| Formula | Symmetry | Case | Method | Remark | Formation energy [eV] | experimental value |
|---|---|---|---|---|---|---|
| Al3Ga3N5P | P3m1 | neutral N vacancy defect (site 5 of 5), pure-element reservoirs, 36-atom supercell | PET-OMAD-S (machine-learned potential) | - | 3.03 | - |
| Al3Cu2 | P-3m1 | neutral C interstitial defect, Al-rich case, periodic cell with 30 atoms | AM05 | doubtful: it includes the strain energy of another functional's geometry | 2.08 | - |
| SiO2 | I-4m2 | neutral O vacancy (site 1 of 3), 30-atom cell, O-rich | GGA-PBEsol | - | 5.70 | - |
| demicheleite-(Br) (bismuth thiobromide) | - | neutral S antisite on the Br site, pure-element reservoirs, 24-atom supercell | SevenNet-0+D3(BJ) (machine-learned potential) | - | 1.40 | - |
| GeSi3Ti2 | C2 | neutral Si vacancy defect (next to 5 Si and 5 Ti), pure-element reservoirs, 36-atom supercell | PET-OMAD-S (machine-learned potential) | - | 2.44 | - |
| SnGe | P3m1 | neutral Sn-on-Ge antisite (site 1 of 3), 24-atom cell, Ge-rich | r²SCAN | - | -0.07 | - |
| ZnS (zinc monosulfide) | R3m | neutral S vacancy defect (site 3 of 4), Zn-rich case, periodic cell with 32 atoms | LAK | doubtful: it includes the strain energy of another functional's geometry | 1.60 | - |
| BrClLi2 | P4/mmm | neutral Li self-interstitial, pure-element reservoirs, 32-atom supercell | GGA-PBEsol | doubtful: it includes the strain energy of another functional's geometry | 2.15 | - |
| CuO4Sn3 | P4mm | neutral O vacancy defect (next to 2 Cu), pure-element reservoirs, 32-atom supercell | PBE+D3(BJ) | - | 2.23 | - |
| As8CdZn3 | C222 | neutral Zn vacancy defect (site 2 of 2), pure-element reservoirs, 24-atom supercell | r²SCAN | - | 2.22 | - |
| sphalerite-type cadmium(II) telluride | - | neutral Cd self-interstitial, Te-rich case, periodic cell with 32 atoms | PET-MAD-S 1.6 (machine-learned potential) | - | 2.83 | - |
| Al8AsP4Sb3 | R3m | neutral Al antisite on the P site (site 2 of 2), pure-element reservoirs, 32-atom supercell | PBE+D3(BJ) | doubtful: it includes the strain energy of another functional's geometry | 3.55 | - |
| As3Br3Sb4 | P-1 | neutral Sb vacancy defect (site 2 of 2), pure-element reservoirs, 40-atom supercell | rev-vdW-DF2 | doubtful: it includes the strain energy of another functional's geometry | 0.64 | - |
| GeN4Si2 | Pm | neutral N vacancy defect (site 2 of 8), pure-element reservoirs, 28-atom supercell | GGA-PBE | - | 3.90 | - |
| GeIn2O7Si | Cm | neutral In self-interstitial, pure-element reservoirs, 33-atom supercell | LAK | doubtful: it includes the strain energy of another functional's geometry | 4.51 | - |
| Si (elemental silicon) | R-3m | neutral Si vacancy, referenced to the elemental phases, 32 atoms per supercell, biaxial ε∥ = +1% in (111) | GGA-PBEsol | - | 3.79 | Si (Fd-3m): vacancy formation energy = 3.6 eV (error 0.5 eV) |
| Ga2InP3 | I-4m2 | neutral O interstitial defect, pure-element reservoirs, 30-atom supercell | r2SCAN+D3(BJ) | doubtful: it includes the strain energy of another functional's geometry | -1.47 | - |
| AsGa3Sb2 | P3m1 | neutral Ga self-interstitial, pure-element reservoirs, 24-atom supercell | GGA-PBEsol | doubtful: it includes the strain energy of another functional's geometry | 1.38 | - |
| As2In5NP2 | Cm | neutral In antisite on the As site (site 2 of 2), pure-element reservoirs, 30-atom supercell | GGA-PBE | doubtful: it includes the strain energy of another functional's geometry | 2.00 | - |
| PdNiGe2 | Pmn21 | neutral Ni interstitial, 32-atom cell, from the pure elements | r²SCAN | doubtful: it includes the strain energy of another functional's geometry | 0.45 | - |
| Cd3SSe3Zn | R3m | neutral Cd vacancy defect, pure-element reservoirs, 32-atom supercell | PET-OMat-S (machine-learned potential) | - | 3.24 | - |
| O4SiSn | P-421m | neutral Sn vacancy defect, pure-element reservoirs, 24-atom supercell | SevenNet-l3i5 (machine-learned potential) | - | 9.56 | - |
| C4GeSi9 | Cm | neutral Si vacancy defect (site 5 of 9), pure-element reservoirs, 42-atom supercell | PET-OMAD-S (machine-learned potential) | - | 1.58 | - |
| InSb3Se6 | Cm | neutral Se vacancy defect (site 6 of 6), pure-element reservoirs, 30-atom supercell | PBE+D3(BJ) | - | 1.80 | - |
| Mo3Te8W | Pmm2 | neutral Te vacancy defect (site 2 of 4), pure-element reservoirs, 24-atom supercell | r²SCAN | doubtful: it includes the strain energy of another functional's geometry | 2.84 | - |
| As2Ge2Te5 | P-3m1 | neutral As vacancy defect, pure-element reservoirs, 36-atom supercell | SevenNet-0 (machine-learned potential) | doubtful: it includes the strain energy of another functional's geometry | 0.30 | - |
| Mo3S8W | Imm2 | neutral S vacancy defect (site 4 of 4), pure-element reservoirs, 24-atom supercell | r2SCAN+D3(BJ) | - | 3.54 | - |
| In2Al2P3As | R3m | neutral Al vacancy (next to 3 As and 1 P), 32-atom cell, from the pure elements | r²SCAN | doubtful | 4.45 | - |
| Ga4SSe3 | P3m1 | neutral Ga vacancy defect (site 1 of 8), pure-element reservoirs, 48-atom supercell | rev-vdW-DF2 | - | 2.31 | - |
| Al4NiPt3 | R3 | neutral H interstitial defect, pure-element reservoirs, 32-atom supercell | r²SCAN | doubtful: it includes the strain energy of another functional's geometry | 0.71 | - |
| S3Sb4Te3 | - | neutral S vacancy defect (3-fold site) in a sheet, pure-element reservoirs, 20-atom supercell | PET-MAD-S 1.6+D3(BJ) (machine-learned potential) | - | 1.33 | - |
| SSeW | - | neutral W vacancy defect in a sheet, pure-element reservoirs, 36-atom supercell | MACE-MPA-0+D3(BJ) (machine-learned potential) | - | 3.37 | - |